{"formula": "In₂O₃ in the amorphous phase", "case": "O atom (bonded to 4 In; 3.73 Å from the defect) at interstitial H (charge -1; as H on metal; nearest metals In at 1.9 Å, In at 2.0 Å, In at 2.9 Å, In at 3.1 Å and In at 3.1 Å)", "xc": "LAK on r2SCAN geometries", "remark": "such values missed their lab check; a learned potential made the glass; usually not the lowest form at this charge", "C_Q(¹⁷O) [MHz]": -1.72}
{"formula": "AlN glass", "case": "reaction Al-N + H2O → Al-OH + H-N of one molecule with one Al-N bond, 2 typical bonds, averaged", "xc": "PBE0-D3(BJ) on r2SCAN+rVV10 geometries", "remark": "the same calculation in r2SCAN+rVV10 missed its lab check on reaction energies; a learned potential made the glass; the search is unsure in glasses with a metal; many such bonds gave no path; at some sites the attacked bond doesn't fully break", "reaction energy ΔE referenced to the isolated molecule and the bare glass, negative if favorable [eV]": 0.82}